A sheet of Sn3ZnO4 [Amm2] (1 layer) was studied in MACE-MPA-0+D3(BJ) (machine-learned potential), where its formation energy equals -1.27 eV/atom. Within GGA-PBEsol, In8SbP3As4 [R3m] is found to have a density of 5.328 g/cm³, a mean distance to the nearest neighbour of 2.597 Å, a lattice constant a of 8.583 Å, a lattice constant c of 21.00 Å, a mean distance from P to its 4 nearest neighbours of 2.581 Å and a mean distance from Sb to its 4 nearest neighbours of 2.742 Å.